Relaxed structures from a DFT study of the aqueous cleavage of the Sn-O bond of Sn(OH)3-OZn(OH)(H2O)2 (a cluster model of an oxide of In, Ga, Zn or Sn, such as IGZO or ITO) by HF; 3 further explicit waters

They can include metastable forms and fragments. Learned potentials proposed many of the starting structures.

An intermediate (1 F, 15 H, 10 O, 1 Sn and 1 Zn atoms, singlet), relaxed in B3LYP-D4 in a continuum of water:
28
pbc="F F F"
O -1.415 -0.906 -3.077
Zn -0.807 -0.053 -1.176
O -0.739 -1.988 -0.316
O 1.184 -0.106 -1.866
O -0.266 0.916 0.531
Sn 1.225 0.435 1.956
O 2.774 -0.042 3.231
O 0.508 -1.519 1.886
O 2.487 0.056 0.345
F 1.813 2.407 1.906
O -2.929 -0.022 -0.691
O -0.109 0.879 3.462
O -1.195 1.863 -2.136
H -0.765 -1.519 -3.455
H -0.249 -2.624 -0.859
H -0.213 -1.892 0.552
H 1.416 -0.941 -2.3
H 1.765 -0.051 -1.028
H 2.485 0.077 4.149
H 1.187 -2.15 2.168
H 3.195 0.716 0.301
H -1.017 1.865 -3.09
H -3.276 0.875 -0.556
H -3.132 -0.499 0.13
H -0.004 1.806 3.724
H -0.638 2.57 -1.771
H -1.045 1.261 0.993
H -2.239 -1.416 -3.015

An intermediate (1 F, 15 H, 10 O, 1 Sn and 1 Zn atoms, singlet), relaxed in B3LYP-D4 in a continuum of water:
28
pbc="F F F"
O 1.617 2.126 2.744
Zn 0.251 1.148 1.412
O -1.3 2.261 1.609
O 1.444 1.48 -0.197
O -1.113 -0.183 -0.109
Sn -0.246 -1.782 -1.53
O -1.71 -2.983 -0.785
O 0.954 -2.217 0.094
O 0.472 -3.176 -2.828
F -1.551 -0.964 -2.863
O -2.313 2.019 -0.782
O 1.095 -0.297 -2.006
O 0.611 -0.705 2.133
H -1.965 2.302 0.124
H 0.766 -1.354 1.353
H 2.421 1.624 2.958
H 2.39 1.522 0.011
H 0.87 -3.153 0.334
H -2.464 -3.01 -1.394
H -1.068 3.12 1.99
H 1.247 -2.832 -3.299
H -1.829 2.553 -1.43
H -1.608 0.587 -0.544
H 1.334 0.778 -0.934
H 0.835 0.139 -2.833
H 1.233 2.372 3.602
H -1.768 -0.616 0.465
H 1.393 -0.759 2.704

The products' complex (1 F, 15 H, 10 O, 1 Sn and 1 Zn atoms, singlet), relaxed in B3LYP-D4 in a continuum of water:
28
pbc="F F F"
O 1.664 -1.06 0.618
Zn 1.778 0.249 -0.913
O 1.137 1.862 0.215
O -2.753 0.679 3.044
O 0.134 0.35 -2.081
Sn -2.319 -0.034 1.154
O -3.315 -1.817 1.461
O -0.541 -0.898 1.832
O -1.348 1.768 0.78
F -4.04 0.809 0.4
O 2.632 -1.217 -2.246
O -1.813 -0.609 -0.793
O 3.567 1.254 -1.201
H 3.491 -1.574 -1.966
H 1.605 1.962 1.057
H 0.135 1.823 0.447
H 0.758 -1.001 1.124
H -3.259 0.007 3.526
H -4.233 -1.726 1.164
H -0.412 -0.72 2.776
H -1.862 2.32 0.172
H 0.21 -0.133 -2.918
H 2.063 -1.994 -2.376
H 4.04 1.09 -2.034
H -1.933 -1.563 -0.916
H 1.778 -1.987 0.356
H -0.678 -0.059 -1.575
H 3.514 2.219 -1.107
